PBE predicts that RhGe (space group F-43m) has a mass density of 6.968 g/cc, a mean nearest-neighbor separation of 2.386 Å, a lattice parameter a of 5.510 Å and a minimum distance from Rh to any other atom of 2.386 Å. Measurements on RhGe (Pnma) find a density of 9.8 g/cm³.

LDA gives Mo2F5 (space group C2/c) a mass density of 5.837 g/cc, a mean nearest-neighbor separation of 2.017 Å, a lattice parameter a of 7.922 Å, a b-axis lattice constant of 7.779 Å, a c-axis length of 6.202 Å and a conventional unit cell angle β of 121.3 °.

r2SCAN gives Sn6SeTe5 (space group P2/m) a mass density of 6.288 g/cc, a mean nearest-neighbor separation of 3.125 Å, a lattice parameter a of 7.727 Å, a b-axis lattice constant of 4.467 Å, a c-axis length of 10.93 Å and a conventional unit cell angle β of 90.01 °.

PBE predicts that InYN2 (space group R-3m) has a mass density of 6.927 g/cc, a mean nearest-neighbor separation of 2.398 Å, a lattice parameter a of 3.425 Å, a c-axis length of 32.81 Å and a ⟨d⟩ from the Y site to its 6 NNs of 2.417 Å.

PBEsol predicts that Al2Nb5C3 (space group R-3m) has a mass density of 6.745 g/cc, a mean nearest-neighbor separation of 2.309 Å, a lattice parameter a of 3.095 Å, a c-axis length of 49.38 Å and an average first-shell bond length around the Nb site of 2.184 Å.

PBEsol gives MoNb2 (space group Fmmm) a mass density of 9.354 g/cc, a mean nearest-neighbor separation of 2.716 Å, a lattice parameter a of 3.208 Å, a b-axis lattice constant of 4.628 Å, a c-axis length of 13.48 Å and a ⟨d⟩ from the Nb site to its 8 NNs of 2.799 Å.

PBE predicts that CsLaAl2As2 (space group Pm) has a mass density of 3.749 g/cc, a mean nearest-neighbor separation of 2.836 Å, a lattice parameter a of 5.679 Å, a b-axis lattice constant of 4.160 Å, a c-axis length of 9.118 Å and a conventional unit cell angle β of 102.1 °.

PBEsol predicts that Co3VSi4 (space group R3) has a mass density of 6.264 g/cc, a mean nearest-neighbor separation of 2.294 Å, a lattice parameter a of 6.301 Å, a c-axis length of 7.864 Å and a ⟨d⟩ from the V site to its 13 NNs of 2.574 Å.

PBEsol gives IrTaO4 (space group P21/c) a mass density of 11.92 g/cc, a mean nearest-neighbor separation of 2.015 Å, a lattice parameter a of 4.984 Å, a b-axis lattice constant of 4.935 Å, a c-axis length of 4.954 Å and a conventional unit cell angle β of 90.04 °.

r2SCAN predicts that AgHf (space group P4/nmm) has a mass density of 12.31 g/cc, a mean nearest-neighbor separation of 2.880 Å, a lattice parameter a of 3.424 Å, a c-axis length of 6.591 Å and a ⟨d⟩ from the Hf site to its 12 NNs of 3.103 Å.

PBE gives Zn2AuGe2 (space group Ccc2) a mass density of 8.427 g/cc, a mean nearest-neighbor separation of 2.643 Å, a lattice parameter a of 5.013 Å, a b-axis lattice constant of 11.36 Å, a c-axis length of 6.548 Å and a ⟨d⟩ from the Ge site to its 5 NNs of 2.691 Å.

PBEsol predicts that ZnAgMgSb (space group F-43m) has a mass density of 6.699 g/cc, a mean nearest-neighbor separation of 2.951 Å, a lattice parameter a of 6.816 Å and a ⟨d⟩ from the Sb site to its 8 NNs of 2.951 Å.